compound	symmetry	theory	calculated band-gap energy [eV]
Rh1 Ru2	P$\bar{3}$m1, #164	r²SCAN	0.00
Co4 Ni1	I4/m, #87	r²SCAN	0.00